First-principles data

With r²SCAN+rVV10, we obtain for MgCp2 adsorbed on amorphous SiO2 with 4.1 OH per nm² (coverage 0.69 per nm², intact) (remark: partly dissociated, with a bond stretched by over 18%; one small patch, and a learned potential made the glass; the surface is metastable, as it has a lower form) a nonlocal dispersion contribution to the adsorption energy of -0.54 eV.

With r²SCAN+rVV10, we obtain for ClF3 adsorbed on bare Ti(0001) (coverage 0.84 per nm², reacted: split into Cl (on Ti) and 3 × F (on Ti), 3 Cl-F bonds opened) (remark: the slab's magnetism is unchecked; the slab's magnetism is probably much exaggerated) a nonlocal dispersion contribution to the adsorption energy of -0.33 eV.